First-principles data

(110) surface of molybdenum with a 2×1 superstructure of oxygen in threefold hollows at half-monolayer coverage, W atom (in Cl4W; bonded to 4 Cl, and to 2 O of the surface) of reacted WCl5 (split into Cl4W (on Mo and O) and Cl (on Mo)), coverage 0.89 per nm²; PBEsol ΔSCF on r2SCAN+rVV10 geometries (remark: its lab check passed, but had no case like this; its calibration, in a metal, may not carry over; other products may be lower; about the mean of a spin-split line; less sure for a transition metal in a compound); W 4f7/2 BE (vs. EF, one-point calibration to experiment): 32.79 eV